Simulation summary

RPBE gives YScIn₂N₄ (C2, monoclinic) (remark: doubtful: it includes the strain energy of another functional's geometry) an energy relative to the Pmm2 ordering with 46% unlike pairs of 7.966 meV per atom.